compound, space group, case, theory, remark, result
ordered Hf0.5Zr0.5O2, "P2_1/m, No. 11", "(010) face, thickness t = 7.2 Å", PBE, -, mean distance to the closest neighbouring atom 2.023 Å; film thickness measured between the outermost atomic centers 5.701 Å; shortest interatomic distance 2.005 Å
HfVO4, Cmmm, "(100) surface, 9.8 Å film", LDA, -, net magnetic moment μ 0.17 μB/atom
In3GaSe3S, "Pm, No. 6", "2D sheet, 2-layer", r2SCAN+rVV10, doubtful, hole effective mass (harmonic mean over directions) 3.386 m0
ordered TiGe0.5Si1.5, "P2/c, No. 13", "(001) face, thickness t = 6.4 Å", rev-vdW-DF2, -, theoretical VBM–CBM gap 0.00 eV